DFT results

| Compound | Space group | Case | Functional | Result |
|---|---|---|---|---|
| Cu2Sb-type MnAlGe | P4/nmm | (100) surface, 5.8 Å film | DFT (PBEsol) | surface energy 1.71 J/m² |
| ordered TiSi0.875Ge0.125 | No. 12 | neutral Ti vacancy (V_{Ti}) (site 3 of 3), 32 atoms/cell | DFT (r2SCAN) | density of states within about 0.4 eV of the Fermi level 0.564 states/eV per atom |
| Hf3Ge2(100) surface | No. 127 | 14.2-Å-thick slab | DFT (PBE) | density of states within about 0.2 eV of the Fermi level 0.804 states/eV per atom |
| luzonite Al0.25Ga0.75As | No. 215 | - | DFT (PBEsol) | bulk modulus 71 GPa |